{"compound": "Ti2AlN/Si(001) Schottky contact", "method": "r2SCAN", "areal energy density of the interface [J/m2]": -0.17}